Calculated properties

formula; system; method; remark; ¹³⁹La isotropic hyperfine coupling constant [MHz]; ¹³⁹La dipolar hyperfine term A_dip (A∥ = A_iso + 2A_dip) [MHz]
A-La2O3; Co substituting for La (Co_La), charge +3, spin 5/2, about Cs symmetry, nucleus: La with 6 O at 2.33 to 2.63 Å, 3.56 Å from the atom with the most spin; PBEsol on HSE06 geometries; "hardly checked against measurements for such a metal; a lower, rearranged state exists; not a gapped ground state in this method; the isotropic part lacks core polarization"; 2.34; 1.91